HSE06 ΔSCF on r2SCAN geometries predicts that the O atom (of those within 4 Å) whose 1s level changes most at interstitial H (charge -1) in amorphous mixed oxide of indium, gallium and zinc in the atomic proportions 2:3:1 (remark: not checked against measurements; a learned potential made the glass; without the cell's charged background, about 0.2 eV higher per unit of positive charge; some sites include a lasting rearrangement of the glass; most sites probably have a lower form) has a core-level O 1s binding-energy shift (relative to its element's mean in the defect-free film, mean over 8 sites) of -0.50 eV, a core-level O 1s binding-energy shift (relative to its element's mean in the defect-free film, lowest of 8 sites) of -1.24 eV and a core-level O 1s binding-energy shift (relative to its element's mean in the defect-free film, highest of 8 sites) of 0.18 eV.